* hexagonal Ca1 Pd2 Sn1 (P63/mmc, hexagonal): DFT (PBEsol) elastic stiffness c33 81.71 GPa, elastic stiffness c44 30.82 GPa, Voigt-Reuss-Hill Poisson ratio ν_VRH 0.297, isotropic aggregate VP 3.963 km/s, transverse sound velocity vt of the polycrystalline aggregate 2.129 km/s, ΘD (elastic) 260.1 K
* Sc2Rh4Pt2B (I4/mmm): DFT (PBEsol) elastic stiffness c33 348.9 GPa, elastic stiffness c44 101.5 GPa, Voigt-Reuss-Hill Poisson ratio ν_VRH 0.306, isotropic aggregate VP 5.497 km/s, transverse sound velocity vt of the polycrystalline aggregate 2.909 km/s, ΘD (elastic) 400.7 K
* tetragonal Al1 Au4 Ba2 Ge3 (P-4m2, tetragonal): DFT (PBEsol) elastic stiffness c33 109.2 GPa, elastic stiffness c44 42.55 GPa, Voigt-Reuss-Hill Poisson ratio ν_VRH 0.312
* Ba2AuO2Br (R-3m): DFT (PBEsol) elastic stiffness c33 65.09 GPa, elastic stiffness c44 12.05 GPa, Voigt-Reuss-Hill Poisson ratio ν_VRH 0.361, isotropic aggregate VP 3.221 km/s, transverse sound velocity vt of the polycrystalline aggregate 1.503 km/s, ΘD (elastic) 169.7 K
* hexagonal Mo3 Ni1 Ru2 (P-6m2, hexagonal): DFT (PBEsol) elastic stiffness c33 498.1 GPa, elastic stiffness c44 114.0 GPa, Voigt-Reuss-Hill Poisson ratio ν_VRH 0.327, isotropic aggregate VP 6.269 km/s, transverse sound velocity vt of the polycrystalline aggregate 3.179 km/s, ΘD (elastic) 441.4 K
* tetragonal Ca1 Ge2 Ni1 Si1 (I4mm, tetragonal): DFT (PBEsol) elastic stiffness c33 149.7 GPa, elastic stiffness c44 50.59 GPa, Voigt-Reuss-Hill Poisson ratio ν_VRH 0.303, isotropic aggregate VP 5.348 km/s, transverse sound velocity vt of the polycrystalline aggregate 2.841 km/s, ΘD (elastic) 366.8 K
* tetragonal Al5 Rh1 Zr1 (P4/mmm, tetragonal): hybrid DFT (HSE06) elastic stiffness c33 257.7 GPa, elastic stiffness c44 74.20 GPa, Voigt-Reuss-Hill Poisson ratio ν_VRH 0.232
* hexagonal Co1 Zn1 Zr1 (P-62m, hexagonal): DFT (PBEsol) elastic stiffness c33 166.9 GPa, elastic stiffness c44 75.59 GPa, Voigt-Reuss-Hill Poisson ratio ν_VRH 0.380, isotropic aggregate VP 5.066 km/s, transverse sound velocity vt of the polycrystalline aggregate 2.230 km/s, ΘD (elastic) 304.8 K
* tetragonal Al1 Cu2 In1 Te4 (I-42m, tetragonal): DFT (PBEsol) elastic stiffness c33 75.24 GPa, elastic stiffness c44 31.08 GPa, Voigt-Reuss-Hill Poisson ratio ν_VRH 0.315, isotropic aggregate VP 3.851 km/s, transverse sound velocity vt of the polycrystalline aggregate 2.001 km/s, ΘD (elastic) 219.2 K
* tetragonal Ag1 N1 Rh1 Sr2 (P4/mmm, tetragonal): DFT (LDA) elastic stiffness c33 333.2 GPa, elastic stiffness c44 29.15 GPa, Voigt-Reuss-Hill Poisson ratio ν_VRH 0.289, isotropic aggregate VP 4.729 km/s, transverse sound velocity vt of the polycrystalline aggregate 2.576 km/s, ΘD (elastic) 311.9 K
* rhombohedral Ti2 V2 W3 (R-3m, rhombohedral): DFT (PBEsol) elastic stiffness c33 301.9 GPa, elastic stiffness c44 72.41 GPa, Voigt-Reuss-Hill Poisson ratio ν_VRH 0.360, isotropic aggregate VP 5.104 km/s, transverse sound velocity vt of the polycrystalline aggregate 2.386 km/s, ΘD (elastic) 325.0 K
* rhombohedral Al1 Ga1 Se3 (R3c, rhombohedral): DFT (PBEsol) elastic stiffness c33 134.6 GPa, elastic stiffness c44 26.20 GPa, Voigt-Reuss-Hill Poisson ratio ν_VRH 0.319, isotropic aggregate VP 4.811 km/s, transverse sound velocity vt of the polycrystalline aggregate 2.479 km/s, ΘD (elastic) 300.4 K
* Y2IrAuC (P4/mmm): HISS elastic stiffness c33 499.5 GPa, elastic stiffness c44 43.22 GPa, Voigt-Reuss-Hill Poisson ratio ν_VRH 0.281
* trigonal Al3 In1 N2 P2 (P3m1, trigonal): DFT (r2SCAN) elastic stiffness c33 255.2 GPa, elastic stiffness c44 47.08 GPa, Voigt-Reuss-Hill Poisson ratio ν_VRH 0.297, Vickers hardness predicted by an empirical model 7.858 GPa, isotropic aggregate VP 6.998 km/s, transverse sound velocity vt of the polycrystalline aggregate 3.762 km/s
* LaYMg5Cd (P4/mmm): DFT (PBEsol) elastic stiffness c33 64.33 GPa, elastic stiffness c44 39.14 GPa, highest zone-center phonon frequency of the computed cell 245.0 1/cm, alloy formation enthalpy from the P4/mmm parent compounds LaYCd6 and LaYMg6 6.664 meV atom⁻¹, Voigt-Reuss-Hill Poisson ratio ν_VRH 0.238, isotropic aggregate VP 4.472 km/s
* tetragonal Ag1 Al2 Cu1 Te4 (I-42m, tetragonal): SOGGA elastic stiffness c33 73.08 GPa, elastic stiffness c44 26.84 GPa, Voigt-Reuss-Hill Poisson ratio ν_VRH 0.341, isotropic aggregate VP 3.899 km/s, transverse sound velocity vt of the polycrystalline aggregate 1.916 km/s, ΘD (elastic) 210.9 K
* tetragonal Al2 Au1 Sc3 (P4/mmm, tetragonal): DFT (PBEsol) elastic stiffness c33 113.8 GPa, elastic stiffness c44 72.04 GPa, Voigt-Reuss-Hill Poisson ratio ν_VRH 0.304, isotropic aggregate VP 5.070 km/s, transverse sound velocity vt of the polycrystalline aggregate 2.689 km/s, ΘD (elastic) 336.1 K
* trigonal B3 In1 N4 (P3m1, trigonal): DFT (PBEsol) elastic stiffness c33 613.6 GPa, elastic stiffness c44 131.6 GPa, Voigt-Reuss-Hill Poisson ratio ν_VRH 0.258, isotropic aggregate VP 9.310 km/s, transverse sound velocity vt of the polycrystalline aggregate 5.316 km/s, ΘD (elastic) 884.0 K
* trigonal Ni7 Ti5 (P-3m1, trigonal): DFT (PBEsol) elastic stiffness c33 314.1 GPa, elastic stiffness c44 55.45 GPa, Voigt-Reuss-Hill Poisson ratio ν_VRH 0.316, isotropic aggregate VP 6.415 km/s, transverse sound velocity vt of the polycrystalline aggregate 3.325 km/s, ΘD (elastic) 476.6 K
* tetragonal C1 Si5 Sn2 (I-4, tetragonal): DFT (r2SCAN) elastic stiffness c33 150.9 GPa, elastic stiffness c44 81.80 GPa, Voigt-Reuss-Hill Poisson ratio ν_VRH 0.221, isotropic aggregate VP 6.688 km/s, transverse sound velocity vt of the polycrystalline aggregate 4.000 km/s, ΘD (elastic) 486.7 K
* tetragonal Co4 Ge4 Sc1 Sn2 (I-42m, tetragonal): DFT (PBEsol) elastic stiffness c33 232.4 GPa, elastic stiffness c44 71.19 GPa, Voigt-Reuss-Hill Poisson ratio ν_VRH 0.301, isotropic aggregate VP 5.355 km/s, transverse sound velocity vt of the polycrystalline aggregate 2.856 km/s, ΘD (elastic) 379.5 K
* Na2TaVSe4 (P-6m2): DFT (PBEsol) elastic stiffness c33 117.5 GPa, elastic stiffness c44 36.79 GPa, Voigt-Reuss-Hill Poisson ratio ν_VRH 0.235, isotropic aggregate VP 4.432 km/s, transverse sound velocity vt of the polycrystalline aggregate 2.608 km/s, ΘD (elastic) 321.5 K
* tetragonal Pd12 Sn3 W1 (P4/mmm, tetragonal): DFT (PBEsol) elastic stiffness c33 261.9 GPa, elastic stiffness c44 82.88 GPa, Voigt-Reuss-Hill Poisson ratio ν_VRH 0.329
* Nb6InS8 (P3): hybrid DFT (HSE06) elastic stiffness c33 253.7 GPa, elastic stiffness c44 75.10 GPa, Voigt-Reuss-Hill Poisson ratio ν_VRH 0.229